compound	case	theory	remark	isotropic ²⁰⁷Pb hyperfine coupling a [MHz]	axial ²⁰⁷Pb hyperfine coupling b (A∥ = a + 2b) [MHz]
alpha-quartz SiO2	lead substitutional on silicon (Pb_Si), charge +1, spin 1/2, about C1 symmetry, nucleus: Pb with 4 O at 1.97 to 2.21 Å, part of the defect, 2.21 Å from the atom with the most spin	DD-PBE0 on HSE06 geometries	HSE06, which gave the structure, may spread the hole too far; the isotropic part lacks core polarization	-2.40	-16.5